Computed values

Compound, Symmetry, Case, Theory, Result
4H-SiC, P63mc, As(Si)–O(C) center, HSE06 hybrid DFT, "binding energy of the complex (As(Si)¹⁺ + O(C)²⁺ -> (As(Si)-O(C))³⁺, positive if bound) -1.65 eV; binding energy of the complex (As(Si)¹⁺ + O(C)¹⁺ -> (As(Si)-O(C))²⁺, positive if bound) 0.38 eV; binding energy of the complex (As(Si)¹⁺ + O(C)⁰ -> (As(Si)-O(C))¹⁺, positive if bound) 2.09 eV"
(100) InAl2N3 surface, Cmc21, "Al-terminated, with N beneath, from the bulk band edges", HSE06 hybrid DFT, electron affinity χ 2.95 eV
Cu2CdGeSe2S2, C2, "Va(Cd), in the growth that favours it most", r2SCAN with HSE06 band edges, "defect formation energy ΔH_D,q (q = 0, E_F = E_V) 2.06 eV; defect formation energy ΔH_D,q (q = -1, E_F = E_V) 2.12 eV; defect formation energy ΔH_D,q (q = -2, E_F = E_V) 2.33 eV"
Mo15S19, P63/m, -, r2SCAN meta-GGA, total magnetic moment per atom 0.03 μB/atom